Calculated properties

LaPd2SnSb (P4/nmm) by DFT-r2SCAN → volume per atom 22.7 Å3/atom
ZrAgSn intermetallic (Pnma) by DFT-r2SCAN → CIELAB lightness L* 74, CIELAB red-green coordinate a* 0.00, CIELAB b* -1, C* 1
cesium potassium aluminum phosphide Cs2KAlP2 (Ibam) by r²SCAN+rVV10 → average Bader volume of Cs 39.8 Å³, average Bader volume of K 20.1 Å³, average Bader volume of Al 7.1 Å³, average Bader volume of P 40.7 Å³
BaNi2Cu3 intermetallic (Cmcm) by DFT-r2SCAN → imaginary dielectric function ε_2 (interband only) at 0.5 eV 62, imaginary dielectric function ε_2 (interband only) at 0.75 eV 44, imaginary dielectric function ε_2 (interband only) at 1 eV 33, imaginary dielectric function ε_2 (interband only) at 1.25 eV 30, imaginary dielectric function ε_2 (interband only) at 1.5 eV 28, imaginary dielectric function ε_2 (interband only) at 2 eV 17
TlTa(PO4)2 (P-3m1) by DFT-r2SCAN → electron effective mass 1.10 m_0
SrCa2Au3 intermetallic (Cmmm) by DFT-r2SCAN → volume per atom 24.8 Å3/atom
potassium holmium sulfide KHoS2 (R-3m) by DFT-HSE06 (remark: 4f levels left out) → calculated direct gap E_g^dir 4.03 eV
LaCr(AsO4)2 (P-3m1) by r²SCAN+U → electric field gradient V_zz at La -24.9 ×10²¹ V/m², asymmetry parameter of the electric field gradient at La 0.00, magnitude of e²qQ/h at the La site 124 MHz, highest NQR transition frequency for La 26.6 MHz, electric field gradient V_zz at Cr -0.99 ×10²¹ V/m², asymmetry parameter of the electric field gradient at Cr 0.05
MgTiNiPt (F-43m) by DFT-r2SCAN → density of states at the Fermi energy 0.30 per eV per atom
Na3Co2SbO6 (C2/m) by r²SCAN+U → paramagnetic Curie temperature θ_p 26 K; vs experiment: Curie-Weiss temperature = -10 K (approximate, high-temperature Curie-Weiss fit, magnetic susceptibility)
ordered SrI0.5Cl1.5 (Amm2) by r²SCAN+rVV10 shifted to the HSE06 gap → refractive index n_a at 589 nm 1.73, real part of the refractive index for E ∥ b at 589 nm 1.69, RI at 589 nm (along c) 1.74
LiCa2InCl6 (R3) by r²SCAN+rVV10 shifted to the HSE06 gap → long-wavelength refractive index 1.80, optical permittivity ε_opt 3.23, refractive index at a wavelength of 589 nm 1.84, optical anisotropy Δn in the long-wavelength limit 0.016, double refraction for 589 nm light 0.013, Abbe value 25
scandium telluride Sc2Te (I4/mmm) by DFT-r2SCAN (remark: metallic, and in good metals electrons carry most of the heat) → B/G ratio 1.74, longitudinal sound velocity 5.00 km/s, transverse elastic wave velocity v_t 2.85 km/s, mean sound speed 3.17 km/s, T_Debye 333 K, κ_L,min 0.74 W/m·K
ordered Ba0.25Sr0.25Ca0.5Au (R-3m) by DFT-r2SCAN → wavelength of the reflectance dip 490 nm, reflectance at the local minimum of the reflection spectrum 25 %
NiIrGa2 (P4/mmm), 193Ir Mössbauer spectrum by DFT-r2SCAN → isomer shift at Ir nuclei with respect to a metallic Ir absorber -0.95 mm/s
La3Pd2Au intermetallic (R-3c) by DFT-r2SCAN → electric field gradient V_zz at La -4.49 ×10²¹ V/m², asymmetry parameter of the electric field gradient at La 0.87, magnitude of e²qQ/h at the La site 22.4 MHz, highest NQR transition frequency for La 4.41 MHz, electric field gradient V_zz at Pd -8.21 ×10²¹ V/m², asymmetry parameter of the electric field gradient at Pd 0.00